Calculated properties

Q: What does PET-OMat-S (machine-learned potential) give for monoclinic MnFe2Ni3 (P2/m)?
A: The lowest optical phonon at the zone centre (negative if imaginary) is 112.8 cm⁻¹.

Task: estimate the PBEsol result for cubic GaAl3N4 (P-43m) (+0.75% biaxial strain parallel to (001)).
Answer: lowest optical phonon at the zone centre (negative if imaginary) 241.1 cm⁻¹, mean lattice thermal conductivity at 300 K 113.6 W/(m K), lattice thermal conductivity across the c axis at 300 K 113.7 W/(m K), lattice thermal conductivity along the c axis at 300 K 113.4 W/(m K) and mean lattice thermal conductivity at 300 K with a single isotope of each element 118.9 W/(m K)

Task: estimate the PBEsol result for tetragonal LaAgOSe (P4/nmm).
Answer: lowest optical phonon at the zone centre (negative if imaginary) 46.72 cm⁻¹

Q: What does PET-OMAD-S+D3(BJ) (machine-learned potential) give for tetragonal SiBr4 (silicon tetrabromide) (I-42m)?
A: The lowest optical phonon at the zone centre (negative if imaginary) is 45.58 cm⁻¹.

Q: What does PBEsol give for wurtzite indium antimonide (P6_3mc)?
A: The lowest optical phonon at the zone centre (negative if imaginary) is 28.52 cm⁻¹, the mean lattice thermal conductivity at 300 K is 10.38 W/(m K), the lattice thermal conductivity across the c axis at 300 K is 10.07 W/(m K), the lattice thermal conductivity along the c axis at 300 K is 11.01 W/(m K) and the mean lattice thermal conductivity at 300 K with a single isotope of each element is 10.43 W/(m K).
As measured, InSb (F-43m) has a thermal conductivity of 15.5 W/(m K) (lattice part) and a thermal conductivity of 18 W/(m K) (1e+17 carriers per cm³, 273 K, n-type).

Q: What does r2SCAN give for tetragonal W2Ta2Si7Ge (I4mm)?
A: The lowest optical phonon at the zone centre (negative if imaginary) is 140.9 cm⁻¹.

Task: estimate the MACE-MPA-0 (machine-learned potential) result for cubic V6AlGe (Pm-3).
Answer: lowest optical phonon at the zone centre (negative if imaginary) 80.18 cm⁻¹

Task: estimate the HSE06 result for orthorhombic Ti2WAl3 (Cmmm).
Answer: lowest optical phonon at the zone centre (negative if imaginary) 181.1 cm⁻¹